PBE run on Nb3In (space group Pm-3n) finished: electronic density of states near the Fermi level (within about 0.2 eV) = 1.574 states/eV per atom
r2SCAN run on NaCl-type tin antimonide finished: electronic density of states near the Fermi level (within about 0.2 eV) = 0.380 states/eV per atom, Fermi-surface average of vF = 14.55 10⁵ m/s
PBE run on Li₃In₂ (space group No. 166), +1.5% shear strain between [1-100] and [0001] finished: electronic density of states near the Fermi level (within about 0.2 eV) = 0.217 states/eV per atom, elastic strain energy = 0.251 meV/atom, shear component of the stress tensor = 0.295 GPa, direction-averaged ωp = 5.392 eV, directionally averaged resistivity–mean free path product = 16.91 10⁻¹⁶ Ω m²
r2SCAN run on yttrium disilicide (YSi₂) (space group No. 166) finished: electronic density of states near the Fermi level (within about 0.2 eV) = 0.418 states/eV per atom, Fermi-surface average of vF = 5.773 10⁵ m/s, direction-averaged ωp = 4.399 eV, c-axis unscreened plasma energy = 3.197 eV, directionally averaged resistivity–mean free path product = 15.97 10⁻¹⁶ Ω m², ρ0λ within the basal plane = 13.29 10⁻¹⁶ Ω m²
PBEsol run on B2 AuZn (space group Pm-3m), at 5 GPa finished: electronic density of states near the Fermi level (within about 0.2 eV) = 0.234 states/eV per atom, Fermi-surface average of vF = 14.58 10⁵ m/s, direction-averaged ωp = 9.590 eV, directionally averaged resistivity–mean free path product = 8.024 10⁻¹⁶ Ω m²
PBEsol run on YGa₂ (space group No. 191), +3.6% biaxial strain in the (0001) plane finished: electronic density of states near the Fermi level (within about 0.2 eV) = 0.441 states/eV per atom, Fermi-surface average of vF = 6.311 10⁵ m/s, direction-averaged ωp = 4.905 eV, intraband plasma frequency ωp (E ∥ ab) = 4.689 eV, c-axis unscreened plasma energy = 5.313 eV, directionally averaged resistivity–mean free path product = 13.65 10⁻¹⁶ Ω m²
PBE run on RuIrAgMo (space group No. 156) finished: electronic density of states near the Fermi level (within about 0.2 eV) = 0.800 states/eV per atom, Fermi-surface average of vF = 4.535 10⁵ m/s
PBE run on hexagonal vanadium diboride finished: electronic density of states near the Fermi level (within about 0.2 eV) = 0.412 states/eV per atom, Fermi-surface average of vF = 4.864 10⁵ m/s, G_Hill = 242.0 GPa, aggregate Young's modulus Y (VRH) = 565.6 GPa, C11 = 682.5 GPa, C12 = 120.6 GPa; vs observed: Young's modulus 510 GPa